Calculated properties

vdW-DF2 predicts that VWGeSi3 in Amm2 has a DOS within ~0.4 eV of EF of 0.335 states/eV per atom.

BEEF-vdW gives CsCrVCl₆ in #149 a highest spin magnetic moment among all atomic sites of 3.101 μB.

rev-vdW-DF2 predicts that the Pb_{Sb} defect in Zr₅RuSb₃ in #193 (1 out of 12) has a DOS within ~0.4 eV of EF of 0.707 states/eV per atom.

HSE gives the O_{C} defect (next to 6 Zr) in Hf₃Zr₃C₂N₄ in #156 (1 out of 6) a DOS within ~0.4 eV of EF of 0.225 states/eV per atom.

HSE06+D3 predicts that an atomically thin sheet of LaH₂I in #164 (1L) has a calculated direct band gap of 3.465 eV.

PET-OMat-S (machine-learned potential) predicts that the (110) MoAs₂ surface in #12 (9.1 Å thick film) has a surface energy per unit area of 1.05 J m-2.

HISS predicts that the (010) InAlSe₂ surface in #9 (4.3 Å thick film) has a calculated VBM–CBM gap of 2.43 eV.

vdW-DF2 gives the (110) surface of Nb5W4Mo in P4/mmm (4.5 Å film) (remark: doubtful: it includes the strain energy of another functional's geometry) a surface energy per unit area of 2.28 J m-2.

AM05 predicts that VH₄O₂ICl in #8 (remark: not the ground state) has a highest spin magnetic moment among all atomic sites of 2.735 μB.

GGA-PBEsol gives the (11-20) surface of Cd3Hg2STe4 in R3m (4.5 Å film) a calculated direct band gap of 1.716 eV.

HLE17 predicts that the As_{Si} defect in Nb₄SiC₂P in #187 (1 out of 4) has a DOS within ~0.4 eV of EF of 0.352 states/eV per atom.

LDA gives the (100) ZrFe₄Si₂ surface in #136 (10.3 Å thick film) a DOS within ~0.2 eV of EF of 0.876 states/eV per atom, a spin polarization near EF of -11.40 % and a highest spin magnetic moment among all atomic sites of 2.249 μB.

HSEsol gives the Rh_{Ti} defect in C15 TiCo₂ in #227 (1 out of 8) (remark: doubtful: the average over energy may be far from the value at the Fermi level itself, and can even change the other way) a DOS within ~0.4 eV of EF of 0.755 states/eV per atom.

r2SCAN+rVV10 gives Al substituting for Mo in D019 MoCo3 in P63/mmc (16.7% Al) a DOS within ~0.4 eV of EF of 0.755 states/eV per atom, a spin polarization near EF of -20.81 %, a net magnetic moment of the simulation cell (spin only) of 8.974 μB and a highest spin magnetic moment among all atomic sites of 0.771 μB.

AK13 predicts that Ba2Cu2SSe2 in C2/m has a calculated width of the largest electronic gap close to EF of 2.023 eV and a calculated highest occupied to lowest unoccupied eigenvalue gap of 2.023 eV.

GGA-PBEsol predicts that the Se_{O} defect (site 1 of 3) in a sheet of AsO₂ (1 out of 16) (remark: doubtful) has a conduction band minimum below the vacuum level of 4.42 eV.